{"formula": "tetragonal LaC2", "sg": "I4/mmm", "case": "(110) surface", "xc": "r2SCAN+rVV10", "work function φ [eV]": 2.26}